{"formula": "Mn2Co4AlGe", "sg": "R-3m, No. 166", "xc": "optPBE-vdW", "DOS near EF (about ±0.2 eV) [states/eV per atom]": 0.414, "spin polarization near EF [%]": 89.74, "highest spin moment of any atom [μ_B]": 2.852}